Task: estimate the r2SCAN result for β-MnS (F-43m).
Answer: inverse absorption coefficient α⁻¹ at 30.4 nm from time-dependent density functional theory 71.4 nm, inverse absorption coefficient α⁻¹ at 58.4 nm from time-dependent density functional theory 16.4 nm, TD-DFT reflectivity R at λ = 30.4 nm 0.13 % and TD-DFT reflectivity R at λ = 58.4 nm 7.6 %

Task: estimate the HSE06 result for Cu2Al2Te3S (C2).
Answer: calculated minimum direct band gap 2.10 eV, calculated E_g^SOC 1.98 eV, calculated density 4.92 g cm⁻³ and energy relative to competing phases 33 meV/atom

Task: estimate the r2SCAN result for YRh3In2 (P-3m1, #164).
Answer: formation energy per atom -0.7 eV per atom

Task: estimate the strained cells' levels (r²SCAN, without spin-orbit coupling) result for AlSe (P63/mmc).
Answer: conduction-band deformation potential 2.7 eV

Task: estimate the HSE06, on the structure from r²SCAN+U result for CuAs2O6 (C2/m, #12).
Answer: ion-clamped dielectric constant 3.92

Q: What does r²SCANh give for Ti3Sn2O10 (Cmm2, #35)?
A: The formation energy per atom is -2.7 eV per atom.

Q: What does r²SCAN+rVV10 give for In5PbSb3Te (P1, #1)?
A: The phonon MFP at 50% of cumulative κ_L at 300 K from the Boltzmann transport equation with r2SCAN is 160.0 nm and the 4-phonon to total scattering rate ratio for heat-carrying modes (phonon BTE, r2SCAN, 300 K) is 19.4 %.

Task: estimate the r²SCAN+rVV10 result for KIrS2 (R-3m, #166).
Answer: bulk modulus B_0 81 GPa